Calculated properties

| compound | symmetry | theory | result | measured |
|---|---|---|---|---|
| H$_3$Br$_3$O$_2$ | P1 | optB86b-vdW | crystallographic density D$_x$ 2.69 g cm⁻³ | - |
| AgBeP | P4/nmm | r²SCAN+rVV10 | crystallographic density D$_x$ 5.66 g cm⁻³; energy relative to competing phases 167 meV atom⁻¹; crystal binding energy relative to isolated atoms 3.60 eV/atom; electronic density of states at the Fermi level N(E$_F$) 0.02 per eV per atom | - |
| dibismuth tetroxide | C2/c | r²SCAN | crystallographic density D$_x$ 9.34 g cm⁻³; energy relative to competing phases -1 meV atom⁻¹; crystal binding energy relative to isolated atoms 3.75 eV/atom | - |
| MgCoAl$_2$ | P2$_1$/c | r²SCAN+rVV10 | crystallographic density D$_x$ 3.85 g cm⁻³; energy relative to competing phases 68 meV atom⁻¹; crystal binding energy relative to isolated atoms 3.83 eV/atom; electronic density of states at the Fermi level N(E$_F$) 0.22 per eV per atom | - |
| Sr$_3$Cu$_2$H$_9$ | P$\bar{3}$m1 | r²SCAN | crystallographic density D$_x$ 4.26 g cm⁻³; energy relative to competing phases 41 meV atom⁻¹; crystal binding energy relative to isolated atoms 2.84 eV/atom; electronic density of states at the Fermi level N(E$_F$) 0.22 per eV per atom | - |
| Na$_2$PdAs$_2$ | P2$_1$/c | r²SCAN+rVV10 | crystallographic density D$_x$ 5.07 g cm⁻³; crystal binding energy relative to isolated atoms 3.12 eV/atom | - |
| NaMnPO$_4$·3H$_2$O | P3 | r²SCAN | crystallographic density D$_x$ 2.77 g cm⁻³; energy relative to competing phases 42 meV atom⁻¹; crystal binding energy relative to isolated atoms 4.19 eV/atom | - |
| copper(II) sulphide | P6$_3$/mmc | GGA-PBE | crystallographic density D$_x$ 5.31 g cm⁻³; energy relative to competing phases 164 meV atom⁻¹; crystal binding energy relative to isolated atoms 3.33 eV/atom; electronic density of states at the Fermi level N(E$_F$) 0.80 per eV per atom | CuS (covellite, P63/mmc): density 4.6 g/cm³ |
| SrAgBi | P6$_3$/mmc | GGA-PBE | crystallographic density D$_x$ 7.23 g cm⁻³; energy relative to competing phases -56 meV atom⁻¹; crystal binding energy relative to isolated atoms 2.84 eV/atom; electronic density of states at the Fermi level N(E$_F$) 0.04 per eV per atom | - |
| BaFeO3 | Pnnm | r²SCAN+U | crystallographic density D$_x$ 5.94 g cm⁻³ | BaFeO3 (perovskite type): density 6.303 g/cm³ (X-ray cell volume) |
| RbCr2F6 | I-4m2 | r²SCAN+U | crystallographic density D$_x$ 3.80 g cm⁻³; energy relative to competing phases 44 meV atom⁻¹ | - |
| A-site-ordered perovskite CaCu$_3$V$_4$O$_{12}$ | - | r²SCAN | crystallographic density D$_x$ 5.43 g cm⁻³; energy relative to competing phases 28 meV atom⁻¹; crystal binding energy relative to isolated atoms 5.53 eV/atom; electronic density of states at the Fermi level N(E$_F$) 0.30 per eV per atom | - |
| Sr$_2$NiFeO$_6$ | Fm$\bar{3}$m | r²SCAN+U | crystallographic density D$_x$ 5.72 g cm⁻³; energy relative to competing phases 61 meV atom⁻¹; electronic density of states at the Fermi level N(E$_F$) 0.35 per eV per atom | - |
| boron thiophosphate | I222 | r²SCAN+rVV10 | crystallographic density D$_x$ 2.17 g cm⁻³; crystal binding energy relative to isolated atoms 4.05 eV/atom | density 1.98 g/cm³ (α, orthorhombic, experimental, not X-ray) |
| SrIrGeSb2 | I4mm | r²SCAN | crystallographic density D$_x$ 8.25 g cm⁻³; crystal binding energy relative to isolated atoms 4.12 eV/atom; electronic density of states at the Fermi level N(E$_F$) 0.34 per eV per atom | - |
| Mn$_3$Ga$_2$O$_8$ | P$\bar{1}$ | r²SCAN | crystallographic density D$_x$ 5.04 g cm⁻³; crystal binding energy relative to isolated atoms 4.84 eV/atom; electronic density of states at the Fermi level N(E$_F$) 0.018 per eV per atom | - |